Computed values

aqueous [BF3(OH)]⁻ (tetrahedral, singlet) was studied in ωB97M-V/SMD//B3LYP-D4 with no outer waters, where its Wiberg bond index (WBI) between B and F equals 0.69 and its Wiberg bond index (WBI) between B and the hydroxo ligand equals 0.83.
the [BOF(OH)₂]²⁻ dianion in the aqueous phase (tetrahedral shape, 2S + 1 = 1) was studied in ωB97M-V/SMD//B3LYP-D4 with no outer waters, where its Wiberg bond index (WBI) between B and F equals 0.54, its WBI(B–O_oxo) equals 1.17 and its Wiberg bond index (WBI) between B and the hydroxo ligand equals 0.71.